{"compound": "Ru(CO)4* → Ru(CO)3* + CO* on Al-terminated RuAl(100) with 7.4 CO nm⁻² preadsorbed", "system": "A = 1.07 nm²", "method": "rev-vdW-DF2", "breaking Ru-C bond distance at the TS [Å]": 2.65, "ν_imag of the transition state (magnitude, slab frozen) [cm⁻¹]": 50, "q_ads(TS), net Bader charge [e]": -1.79, "E_ZPE(TS) − E_ZPE(IS) [eV]": -0.01}
{"compound": "the reaction Ru(cymene)(chd)* → Ru(cymene)* + chd* on Ru(10-15) precovered with 5.9 CO per nm²", "system": "1.69 nm² cell, chd: 1,3-cyclohexadiene, cymene: p-cymene", "method": "rev-vdW-DF2", "breaking Ru-C bond distance at the TS [Å]": 2.60, "ν_imag of the transition state (magnitude, slab frozen) [cm⁻¹]": 61, "q_ads(TS), net Bader charge [e]": 0.01, "E_ZPE(TS) − E_ZPE(IS) [eV]": 0.02}